Calculated properties

Formula  Space group  System  Method  Result
LiCrSe2 (lithium chromium selenide)  -  (11-20) film, parent-cubic {110} orientation, thickness of about 7 Å, with replacement of the outermost lithium by potassium  EV93  DOS within ~0.2 eV of E_F 0.337 states/eV per atom; spin polarisation near the Fermi level 100 %; highest spin magnetic moment among all atomic sites 3.151 Bohr magnetons
SnTe3 (tin telluride)  No. 129  -  HSE06  DOS within ~0.2 eV of E_F 0.390 states/eV per atom
SrCaInN (strontium calcium indium nitride)  No. 63  (001)-oriented surface, film 9.9 angstroms in thickness  r2SCAN  DOS within ~0.2 eV of E_F 0.436 states/eV per atom
intermetallic Ti6IrCo(100) surface  No. 139  film 6.4 angstroms in thickness  PBEsol  DOS within ~0.2 eV of E_F 1.360 states/eV per atom; highest spin magnetic moment among all atomic sites 0.000 Bohr magnetons
YAgCuIn  F-43m  (110) surface, 4.8 Å film  mTASK  DOS within ~0.2 eV of E_F 0.401 states/eV per atom
intermetallic Ir2Rh(101) surface  No. 139  film 10.5 angstroms in thickness  rSCAN  DOS within ~0.2 eV of E_F 1.177 states/eV per atom
Ni5Ge (nickel germanide)  No. 65  (100)-oriented surface, film 10.6 angstroms in thickness  r2SCAN  DOS within ~0.2 eV of E_F 0.900 states/eV per atom; spin polarisation near the Fermi level -55.93 %; highest spin magnetic moment among all atomic sites 0.614 Bohr magnetons
Y2IrSi (yttrium iridium silicide)  No. 38  (010)-oriented surface, film 8.3 angstroms in thickness  HSE06  DOS within ~0.2 eV of E_F 0.538 states/eV per atom